Task: estimate the r2SCAN+rVV10//rev-vdW-DF2 result for N2O adsorbed on Ru(0001) precovered with 2.9 PF3 per nm² (1.02 nm² cell) (remark: the same calculation in rev-vdW-DF2 missed its lab check on clean surfaces; an adsorbed state may be short-lived).
Answer: change in adsorption energy from the clean surface (positive if weaker) 0.04 eV